At the PBE+D3(BJ) level, orthorhombic AlB₃N₄ [Imm2] (at a pressure of 3 GPa) shows a mean atomic volume of 9.2 Å³/atom.

Measurements on NbH (phase not stated) find a density of 7.6 g/cm³. According to r2SCAN meta-GGA, tetragonal NbH [I4/mmm] has a unit-cell parameter a of 3.209 Å, a lattice parameter c of 3.909 Å, a crystal density of 7.750 g/cm^3, a mean nearest-neighbour (NN) spacing of 1.955 Å, a minimum distance from H to its nearest neighbors of 1.955 Å and a longest H bond length in the first coordination shell of 1.955 Å.

According to PBE+U, corundum-type V₂O₃ [R-3c] (FM ordering) (remark: doubtful: it relaxed to a cell whose proportions differ from the given one's by over 8%) has a net magnetization of 0.80 μB per atom.

At the DFT (PBEsol) level, hexagonal Ge₆SiO₈ [P6₃mc] (remark: doubtful: it includes the strain energy of another functional's geometry) shows an enthalpy of formation of -1.49 eV atom⁻¹.

At the DFT (PBEsol) level, tetragonal TaWO₄ [P-42₁m] (+3% [100] uniaxial strain, lateral dimensions fixed) shows a DOS near E_F (about ±0.4 eV) of 0.384 states/eV per atom, a strain energy of 12.05 meV/atom and a stress along the uniaxial loading direction (positive for tension) of 11.65 GPa.

At the HSE06@PBE level, monoclinic PbCdS₂ [Cm] (-2.25% [001] uniaxial strain) shows a theoretical minimum direct energy gap of 1.950 eV.

According to DFT (PBE), rhombohedral perovskite LaGaO₃ (+0.75% [0001] uniaxial strain) has a strain energy of 0.533 meV/atom and a stress along the uniaxial loading direction (positive for tension) of 1.782 GPa.

Experimentally, ZnGeN2 (Pna21) has a band gap of 3.4 eV (photoluminescence). According to DFT (PBEsol), β-NaFeO2-type ZnGeN₂ has a theoretical bandgap of 1.78 eV.